Simulation summary

compound  symmetry  case  method  remark  result
H atom transfer from adsorbed CH₂CC to the Al-terminated Al₃Ta(110) surface, leaving CHCC*  -  -  harmonic transition-state theory on rev-vdW-DF2  this method missed its lab check on barriers  log10 of the forward rate constant in s⁻¹ at 200 °C 1.9; log10 of the forward rate constant in s⁻¹ at 300 °C 3.8; log10 of the forward rate constant in s⁻¹ at 400 °C 5.2; log10 of the reverse reaction rate per site in s⁻¹ at unit coverages and 300 °C 2.3
second transition state in the aqueous cleavage of the Si-O bond of SiF3-OSi(OH)3 (a cluster model of SiO2) by HF with HCl  -  3 further explicit waters, etchant at 1 mol/L, its parts already together, associative path; at this point: Si-O forms and H transfer  B3LYP-D4/C-PCM  -  Si(central)–O(leaving) bond length 1.726 Å; unsigned wavenumber of the imaginary mode 67 cm⁻¹; silicon–oxygen separation along the forming bond 2.822 Å; entering group–reaction centre–leaving group angle 74 °
indium zinc oxide (amorphous, 1 In per 5 Zn)  -  O atom (bonded to 1 In and 3 Zn; 3.07 Å from the defect) at interstitial H (charge +1; as a hydroxyl; nearest metals Zn at 2.4 Å, Zn at 2.4 Å, Zn at 2.6 Å, Zn at 2.7 Å and Zn at 2.7 Å)  HSE06 on r2SCAN geometries  such values missed their lab check; a learned potential made the glass  ¹⁷O quadrupolar coupling constant C_Q -1.33 MHz
monoclinic hafnium oxide  P2₁/c  Cr substitutional on Hf, charge -2, spin 2, about C1 symmetry, nucleus: O with 2 Hf at 1.97 to 2.08 Å and 1 Cr at 1.98 Å, 1.98 Å from the atom with the most spin  HSE  -  principal component of A(¹⁷O) with the smallest absolute value 0.51 MHz; intermediate-magnitude principal value of the ¹⁷O hyperfine tensor -0.62 MHz; largest-magnitude principal value of the ¹⁷O hyperfine tensor 1.85 MHz; core-polarization contribution to the ¹⁷O isotropic hyperfine coupling constant 0.19 MHz
zinc-blende Si₀.₅Ge₀.₅  F4̄3m  vacancy on the Ge sublattice, atomically ordered alloy, net magnetization 1 μB/cell (q = -1), 2 μB/cell (q = -2)  HISS  the same atoms are lower as another defect; the spin is unsure; a lower electronic state was found; from an extrapolated curve; such barriers missed their lab check, and real ones can be far lower  classical barrier to hole trapping by the defect in charge state -2, from configuration-coordinate curves 0.86 eV
the gas-phase reaction In(OiPr) → InH + Me2CO  -  -  r2SCAN-D4//PBE0-D3(BJ)  not checked against measurements  298 K reaction enthalpy 154.4 kJ/mol
N in place of one Al atom 4.9 Å below the Al/Sc-terminated Al3Sc(111) surface  -  N relaxes off the site  rev-vdW-DF2  this method missed its lab check on pure metals  substitutional impurity formation energy (μ_N set by gaseous NH₃ minus 3/2 H₂, μ_Al by bulk solid Al) 0.78 eV
H/Si(111) (1 ML, on-top sites)  -  ordered monolayer of the alkyne C20H38 (Si-H* + R-C≡CH → Si-CH=CHR*, R = octadecyl), 3.91 molecules per square nanometre, with 2 in the computational cell  rev-vdW-DF2  this kind of calculation missed its lab check; such changes were mostly too negative  surface-dipole contribution to the work function change on coating (vacuum-level step, no band bending) -0.98 eV
reaction 3 Rh(CH2CHCH2)(CO)2(g) + 4 SiH4(g) → Rh3Si4(s) + 3 CH3CHCH2(g) + 6 CO(g) + 13/2 H2(g)  -  -  CCSD(T) with measured sublimation enthalpies and rev-vdW-DF2's formation energy of the solid  -  reaction enthalpy ΔH at T = 298 K -6.19 eV
Si–O bond scission in Si(OH)₂F-OSiH₃, a molecular model of SiO₂, via acidic hydrolysis with H₃O⁺ in water  -  3 additional explicit H₂O, etchant at 1 mol L⁻¹, associative reaction path  ωB97M-V/C-PCM//B3LYP-D4  this method missed its lab check; probably too high, as the hydronium must stay beside the bond  effective activation Gibbs energy at 25 °C (maximum rise above the lowest preceding minimum, reactants included) 99.5 kJ/mol; log10 of the Eyring rate constant per bond (s⁻¹) at 25 °C and 1 M etchant -4.6
SiC  P63mc  slip by 1/3[1-100] on (0001), 6H polytype, in the glide set  LDA on r2SCAN geometries  not checked against measurements  unstable stacking energy, atoms relaxed only perpendicular to the fault plane 3066 mJ/m²; γ-surface energy at the full slip vector, atoms relaxed only perpendicular to the slip plane 3.0 mJ/m²
ruthenium  P6₃/mmc  B bound to a monovacancy  PBEsol on rescaled r2SCAN geometries  not checked against measurements  log₁₀ cv for 50% B trapping at 100 °C (cv in vacancies per host atom) -30.3; log₁₀ cv for 50% B trapping at 400 °C (cv in vacancies per host atom) -17.6; log₁₀ cv for 50% B trapping at 800 °C (cv in vacancies per host atom) -11.8